Simulation summary

Task: estimate the rev-vdW-DF2 result for the ALD surface step CH3OH* + O* → CH3O* + OH* on Ru(0001) with 11.8 nm⁻² of preadsorbed O (1.02 nm² cell) (remark: this method missed its lab check on clean surfaces' barriers).
Answer: activation barrier from reactants adsorbed at infinite separation 0.52 eV, reverse reaction barrier with respect to separately adsorbed products 0.51 eV and coverage-induced shift of the transition-state energy from its clean-surface value, both relative to the gas phase 1.27 eV